Computed values

revTPSS run on Mg8Pt2Bi3 (space group Cmmm, orthorhombic) finished: density of states within about 0.4 eV of the Fermi level = 0.304 states/eV per atom
DFT (LDA) run on half-Heusler MgPdSb(110) slab, 11.1 Å slab finished: work function = 4.60 eV
PET-OMAD-S (machine-learned potential) run on Ca4MgGa3 (space group P4/mmm), neutral Ga vacancy (site 3 of 3), 32-atom cell, from the pure elements finished: formation energy = 0.85 eV
WC run on Nb6NiCu(100) slab (space group I4/mmm, tetragonal), 4.6 Å slab (remark: doubtful) finished: density of states within about 0.2 eV of the Fermi level = 1.021 states/eV per atom